We ran hybrid DFT (HSE06) on a germanium dopant on a molybdenum site in ε-molybdenum(VI) oxide (1 in every 8 substituted) (remark: doubtful: it includes the strain energy of another functional's geometry) and found that its ΔE_sub is 5.87 eV.
We ran SevenNet-l3i5 (machine-learned potential) on a gold dopant on a platinum site in SrPtGa3 (I4mm) (1 in every 5 substituted) and found that its ΔE_sub is 0.78 eV.
We ran WC on a boron dopant on a carbon site (site 2 of 2) in TiMoC (R3m) (1 in every 8 substituted) (remark: doubtful: it includes the strain energy of another functional's geometry) and found that its ΔE_sub is 0.67 eV.
We ran vdW-DF3-opt1 on a bismuth dopant on a selenium site (next to 3 Ta) in ZrTaSe4 (P-3m1) (1 in every 16 substituted) (remark: doubtful) and found that its ΔE_sub is 1.76 eV.
When B substituting for Si (site 1 of 4) in WMoSi4C6 (P3m1) (1 in 16) is calculated with hybrid DFT (HSE06) (remark: doubtful: it includes the strain energy of another functional's geometry), the ΔE_sub is 1.71 eV.
When a selenium dopant on a tantalum site in 1T-tantalum(IV) sulfide (1 in every 9 substituted) is calculated with DFT (LDA) (remark: doubtful: it includes the strain energy of another functional's geometry), the ΔE_sub is 4.04 eV.
When P substituting for S in CsCuS (Cmcm) (1 in 12) is calculated with r²SCAN+rVV10, the ΔE_sub is 2.37 eV.
When a fluorine dopant on an oxygen site (site 2 of 3) in RbSO2H (C2/m) (1 in every 16 substituted) is calculated with mBEEF (remark: doubtful: it includes the strain energy of another functional's geometry), the ΔE_sub is 0.88 eV.
When an indium dopant on a mercury site in Ag2HgSnS2Te2 (C2) (1 in every 4 substituted) is calculated with hybrid DFT (HSE06), the ΔE_sub is -0.08 eV.
When a zirconium dopant on a titanium site in TiNb6Ga (Amm2) (1 in every 4 substituted) is calculated with DFT-PBEsol, the ΔE_sub is 0.17 eV.
We ran MS-PBEl on Zr substituting for Mo (6-fold site) in Mo5Si3 (C2/c) (1 in 20) (remark: doubtful: it includes the strain energy of another functional's geometry) and found that its ΔE_sub is 0.14 eV.
We ran r²SCAN+D3(BJ)-ATM on a germanium dopant on an aluminum site in aluminium vanadate (AlVO4) (P2/c) (1 in every 4 substituted) and found that its ΔE_sub is 3.83 eV.
When a carbon dopant on an arsenic site (site 2 of 2) in In4P2AsSb (Cm) (1 in every 6 substituted) is calculated with r²SCAN+SOC (remark: doubtful: it includes the strain energy of another functional's geometry), the ΔE_sub is 3.05 eV.
When an antimony dopant on a tungsten site (site 2 of 2) in W2MoVSe8 (Pmm2) (1 in every 4 substituted) is calculated with hybrid DFT (HSE06) (remark: doubtful: it includes the strain energy of another functional's geometry), the ΔE_sub is 4.92 eV.
When a gallium dopant on a silicon site in Pd4Si (Fdd2) (1 in every 6 substituted) is calculated with MACE-MPA-0 (machine-learned potential) (remark: doubtful: it relaxed to a cell whose proportions differ from the given one's by over 8%), the ΔE_sub is 0.75 eV.
When a tin dopant on a germanium site (next to 3 S) in Ge5SSe3Te (R3m) (1 in every 20 substituted) is calculated with PET-MAD-S 1.6 (machine-learned potential), the ΔE_sub is -0.55 eV.
When a bromine dopant on a selenium site (5-fold site) in BaBiSe3 (P-1) (1 in every 18 substituted) is calculated with DFT-PBEsol (remark: doubtful), the ΔE_sub is -0.42 eV.
When an indium dopant on a gallium site (site 4 of 4) in ordered GaP0.875As0.125 (Fmm2) (1 in every 24 substituted) is calculated with DFT (r2SCAN), the ΔE_sub is 0.44 eV.
When a tin dopant on a niobium site in niobium monosulfide (NbS) (P3m1) (1 in every 18 substituted) is calculated with DFT (LDA) (remark: doubtful: it includes the strain energy of another functional's geometry), the ΔE_sub is 3.52 eV.
We ran DFT-PBEsol on an indium dopant on a calcium site in calcium ruthenium trioxide (CaRuO3) (P6322) (1 in every 6 substituted) and found that its ΔE_sub is 3.86 eV.
When a scandium dopant on a hafnium site (6-fold site) in Hf3Co4Ge2Si2 (C2/m) (1 in every 9 substituted) is calculated with DFT-PBEsol, the ΔE_sub is -0.27 eV.
When a hafnium dopant on a zirconium site (site 1 of 2) in Zr4C2SbS (P-6m2) (1 in every 16 substituted) is calculated with PET-OMat-S (machine-learned potential), the ΔE_sub is 0.07 eV.
When a chlorine dopant on a selenium site (next to 2 Mo and 1 Sn) in a sheet of SnMoSe4 (1 in every 24 substituted) is calculated with hybrid DFT (HSE06) (remark: doubtful: it includes the strain energy of another functional's geometry), the ΔE_sub is -0.84 eV.
We ran DFT-PBEsol on a manganese dopant on a molybdenum site in scheelite-type barium molybdate (I41/a) (1 in every 4 substituted) and found that its ΔE_sub is 3.16 eV.